crystal & symmetry & case & method & remark & result \\
\hline
CuSiSO2 & Pmc21 & at 2 GPa & r2SCAN+D3(BJ) & doubtful: the k-mesh, or the interpolation on it, may be too coarse & max. atomic spin moment m$_{s}$ 0.271 Bohr magnetons \\
Ag1 Ca1 F4 & I4/mcm & - & PET-MAD-S 1.6 (machine-learned potential) & without LO-TO splitting & highest Γ-point phonon frequency 444 cm⁻¹ \\
Ag2 B1 Ga1 S4 & I$\bar{4}$ & - & PBEsol & - & K$_{0}$ 86 GPa \\
As2 Lu1 O8 Sc1 & I$\bar{4}$m2 & - & r2SCAN & - & calculated E$_{g}$ 4.67 eV \\
Hf1 Ir1 Mo1 Zr1 & F$\bar{4}$3m & - & r2SCAN+rVV10 & - & E$_{f}$ -0.60 eV/atom \\
Cl2 I4 Rb2 Zr1 & C2/m & +0.5% biaxial strain in the (001) plane & PET-OMAD-S (machine-learned potential) & without LO-TO splitting & highest Γ-point phonon frequency 308 cm⁻¹ \\
Al1 Co4 Nb1 & F$\bar{4}$3m & -0.75% uniaxial strain along [001] & HSE06 & - & lowest zone-center optical phonon frequency (negative if imaginary) -40.92 cm⁻¹ \\
Cu4 Ge1 S3 Se5 Si1 Zn2 & P1 & - & evGW0@r2SCAN & - & calculated E$_{g}$ 1.42 eV \\